monoclinic C6H16N6O10Zn (space group C2/c) was studied in r2SCAN+rVV10, where its calculated band gap equals 3.84 eV.
Sc3MgZn (space group Cmcm) was studied in r²SCAN, where its 3d-projected local density of states at the Fermi level per eV per scandium atom equals 1.03 and its 3d-projected local density of states at the Fermi level per eV per zinc atom equals 0.022.
monoclinic C10H22Cl4Cu2N2 (space group P21/c) was studied in r2SCAN+rVV10, where its average N Bader charge equals -1.11 e, its average H Bader charge equals 0.12 e, its average Cu Bader charge equals 0.58 e, its average C Bader charge equals 0.13 e and its average Cl Bader charge equals -0.68 e.
Within r²SCAN, orthorhombic TiMn6Al5 (space group Immm) is found to have a mean atomic volume of 14.2 Å^3/atom.
Within r²SCAN, rhombohedral CeMg2Ni9 (space group R-3m) is found to have a shear modulus G of 69.3 GPa, a modulus of elasticity in tension of 180 GPa, a Poisson's ratio (μ) of 0.30, a density of 7.58 g/cm³, a K of 148 GPa and a universal anisotropy index (5G_V/G_R + K_V/K_R − 6) of 0.19.
Within r2SCAN+rVV10, La4ThP5 (space group I4/m) is found to have an unscreened Drude plasma energy of 3.02 eV, a lowest plasmon frequency of 0.94 eV, a width of the transparent region above the plasmon frequency of 0.39 eV, a solar absorptance α_s (opaque) of 66 %, a visible light transmittance of a 10 nm film of 46 % and a hyperbolic window width of 0.00 eV.
tetragonal V3Co4Ga (space group P4/mmm) was studied in r²SCAN, where its reflectance at a wavelength of 450 nm equals 58 %, its reflectance at a wavelength of 550 nm equals 59 %, its reflectance at a wavelength of 633 nm equals 59 % and its reflectance at a wavelength of 650 nm equals 58 %.
Within r2SCAN+rVV10, PbBrCl (space group Pnma) is found to have an electric field gradient (EFG) V_zz at lead nuclei of 2.00 ×10²¹ V/m², a Pb quadrupolar asymmetry parameter η_Q of 0.35, an electric field gradient (EFG) V_zz at bromine nuclei of 2.10 ×10²¹ V/m², a Br quadrupolar asymmetry parameter η_Q of 0.71, an abs(C_Q) for Br of 15.7 MHz and a highest zero-field quadrupole resonance frequency of the Br nuclei of 8.49 MHz.
Y6Zn5Ge (space group Cmmm) was studied in r²SCAN, where its Fermi-level density of states equals 0.80 per eV per atom.
hexagonal terbium indate (space group P63cm) was studied in r²SCAN, where its NN In–O separation equals 2.08 Å and its NN Tb–O separation equals 2.29 Å.
monoclinic C6H6LiNO4 (space group P21/c) was studied in HSE, where its calculated direct gap E_g^dir equals 3.95 eV and its calculated energy gap including spin-orbit interaction equals 3.82 eV.
Within r²SCAN, hexagonal Zr3NiRh2Ga3 (space group P-62m) is found to have a Zr 4d electron count per atom (filled states) of 2.9, an occupied Zr 4d band center relative to the Fermi level of -2.52 eV, a Ni 3d electron count per atom (filled states) of 8.8, an occupied Ni 3d band center relative to the Fermi level of -2.08 eV, a Rh 4d electron count per atom (filled states) of 8.3 and an occupied Rh 4d band center relative to the Fermi level of -3.07 eV.